Simulation summary

Calculations on the recoil ejection of HfF4 from the surface of (001) face of monoclinic HfO2, reconstructed while bare and then modified by replacing O with 2 F at 11.4 per nm² (Hf at z_top − 1.22 Å (z_top = highest atom), HfF4 kicked as one unit along the outward normal with its shared ligands, bonded to the surface via 2 Hf-O, 1 Hf-F and 4 F-Hf, A = 1.06 nm², T = 0 K, 19.1 eV recoil, single trajectory) with r2SCAN molecular dynamics (remark: may be off, as the trajectory didn't conserve energy well) yield a rise of the HfF4 (at 134.59 fs) of 3.53 Å, a rise of the HfF4 (at 164.08 fs) of 4.04 Å, a rise of the HfF4 (at 195.78 fs) of 4.50 Å, a rise of the HfF4 (at 235.88 fs) of 5.03 Å, a rise of the HfF4 (at 275.18 fs) of 5.52 Å and a rise of the HfF4 (at 316.13 fs) of 6.01 Å.